First-principles data

When CuFePb (P4/nmm) (on the lattice of CuFeSb) is calculated with PBEsol+DMFT, the maximum long-time d-shell magnetic moment in the paramagnetic phase is 1.913 μ_B and the instantaneous d-shell moment (maximum over sites) is 2.360 μ_B.
We ran PBEsol+DMFT on CuMg3N8Ti4 (P1) and found that its maximum long-time d-shell magnetic moment in the paramagnetic phase is 0.029 μ_B, its instantaneous d-shell moment (maximum over sites) is 0.447 μ_B and its QP mass enhancement is 1.006.